With HSE12s, we obtain for a neutral K vacancy (site 1 of 2) in K2TlSbCl6 (No. 146) (30-atom supercell) a theoretical maximum gap around the Fermi energy of 2.435 eV and a theoretical HOMO-LUMO gap of 0.000 eV.